compound & system & theory & remark & result \\
\hline
4H-silicon carbide & fluorine-fluorine pair (F_C–F_i), 4H polytype, charge +1, spin 1/2, on the quasi-cubic site of C, about C1 symmetry, nucleus: F with 2 Si at 1.76 to 1.80 Å, part of the defect, 2.95 Å from the atom with the most spin & DD-PBE0 on HSE06 geometries & probably depends on the cell's size & isotropic ¹⁹F hyperfine coupling a 881 MHz; axial ¹⁹F hyperfine coupling b (A∥ = a + 2b) -7.39 MHz; net spin on the atom (in its Voronoi cell) 0.031 electrons \\
diamond cubic silicon & gold-fluorine pair (Au_Si–F_i), charge -1, spin 1/2, about Cs symmetry, nucleus: F with 1 Si at 1.63 Å, part of the defect, 2.67 Å from the atom with the most spin & DD-PBE0 on HSE06 geometries & sensitive to the k-mesh; rough, as it's sensitive to the k-mesh & isotropic ¹⁹F hyperfine coupling a 53.6 MHz; axial ¹⁹F hyperfine coupling b (A∥ = a + 2b) 7.02 MHz \\